Relaxed structures from a DFT study of the reaction MoO(C6H6)* → Mo(C6H6)* + O* on Mo(110) precovered with 10.7 O per nm²

They can include metastable forms and reference structures, such as a clean host or a free molecule. Learned potentials proposed many of the starting structures, and made any amorphous part.

A slab (Mo64O12), relaxed in rev-vdW-DF2 with the first 32 atoms held:
76
Lattice="10.9074 0 0 -3.6358 10.2836 0 0 0 25" pbc="T T F"
Mo 0 0 6
Mo 2.727 0 6
Mo 5.454 0 6
Mo 8.181 0 6
Mo -0.909 2.571 6
Mo 1.818 2.571 6
Mo 4.545 2.571 6
Mo 7.272 2.571 6
Mo -1.818 5.142 6
Mo 0.909 5.142 6
Mo 3.636 5.142 6
Mo 6.363 5.142 6
Mo -2.727 7.713 6
Mo 0 7.713 6
Mo 2.727 7.713 6
Mo 5.454 7.713 6
Mo 0.909 1.285 8.226
Mo 3.636 1.285 8.226
Mo 6.363 1.285 8.226
Mo 9.089 1.285 8.226
Mo 0 3.856 8.226
Mo 2.727 3.856 8.226
Mo 5.454 3.856 8.226
Mo 8.181 3.856 8.226
Mo -0.909 6.427 8.226
Mo 1.818 6.427 8.226
Mo 4.545 6.427 8.226
Mo 7.272 6.427 8.226
Mo -1.818 8.998 8.226
Mo 0.909 8.998 8.226
Mo 3.636 8.998 8.226
Mo 6.363 8.998 8.226
Mo 0.919 5.129 10.413
Mo -2.683 7.735 10.438
Mo 0.013 0.001 10.479
Mo 4.562 2.546 10.463
Mo 1.829 2.562 10.461
Mo 7.276 2.585 10.535
Mo 9.995 2.574 10.454
Mo -1.788 5.119 10.451
Mo 3.663 5.097 10.461
Mo 6.423 5.114 10.456
Mo 0.038 7.683 10.483
Mo 2.764 7.673 10.473
Mo 5.489 7.683 10.491
Mo -0.888 10.277 10.471
Mo 1.827 10.258 10.478
Mo 4.539 10.275 10.484
Mo -0.064 3.812 12.603
Mo 2.62 3.825 12.591
Mo 4.789 6.325 12.616
Mo 2.026 6.379 12.642
Mo 7.653 6.55 12.628
Mo 0.896 1.188 12.671
Mo 3.589 1.218 12.742
Mo 6.348 1.152 12.749
Mo 9.069 1.203 12.681
Mo 5.285 3.679 12.733
Mo -0.703 6.385 12.679
Mo 1.045 8.95 12.737
Mo 3.763 8.914 12.739
Mo -1.662 8.977 12.726
Mo 6.455 8.974 12.747
Mo 7.934 3.991 12.933
O 6.397 5.243 13.635
O 9.411 2.977 13.755
O 2.183 0.339 13.939
O 4.921 0.274 13.941
O 7.694 0.262 13.927
O 10.425 0.363 13.895
O 6.617 2.77 13.941
O 3.817 2.921 13.909
O -0.358 7.924 13.887
O 2.371 7.904 13.889
O 5.104 7.909 13.863
O 7.828 8.084 13.925
